* MnFeSi2 (P21), (100) surface plane, film thickness 13.3 Å: r2SCAN magnetic moment 0.9 μB per atom
* Sc2V3O8 (C2/m): TM magnetic moment 0.4 μB per atom
* FeNi2O4 (Fd-3m): r2SCAN (remark: doubtful: two programs disagree under PBEsol) magnetic moment 1.1 μB per atom
* MnRu5Ga4 (P4/mmm), (101) surface plane, film thickness 11.7 Å: r²SCAN+rVV10 (remark: doubtful) magnetic moment 0.3 μB per atom
* NbVCo2 (P4/mmm), (110) surface plane, film thickness 3.9 Å: r2SCAN (remark: doubtful) magnetic moment 0.2 μB per atom
* Sr2CoWO6 (I4/m): r²SCAN+rVV10 (remark: not the ground state) magnetic moment 0.3 μB per atom
* Ti2CrCo (Fm-3m), (110) surface, 6.3 Å film: r2SCAN (remark: doubtful) magnetic moment 0.6 μB per atom
* RuCo3 (P-6m2), (11-20) surface plane, film thickness 5.1 Å: HSE06 magnetic moment 1.9 μB per atom
* MnFe2Ni (P-6m2), (11-20) surface plane, film thickness 7.3 Å: r2SCAN magnetic moment 2.6 μB per atom
* Fe5Co3PdNi (P4mm), (110) surface plane, film thickness 3.8 Å: vdW-DF magnetic moment 2.1 μB per atom
* YTiGe (I4/mmm), (100) surface plane, film thickness 8.0 Å: HSE12 magnetic moment 0.7 μB per atom
* Mo2CrRuN4 (P-3m1), (10-10) surface plane, film thickness 12.2 Å: PBEsol (remark: doubtful) magnetic moment 0.1 μB per atom
* hexagonal Sm2O3 (P-3m1): PBEsol magnetic moment 2.0 μB per atom
* MnAlTe4 (P2/m), freestanding sheet, thickness 1 layer: rev-vdW-DF2 magnetic moment 0.4 μB per atom
* CaCu3Si4O12 (Im-3): B3LYP magnetic moment 0.1 μB per atom
* TaCo3 (I4/mmm), (100) surface, 3.6 Å film: PBEsol magnetic moment 0.7 μB per atom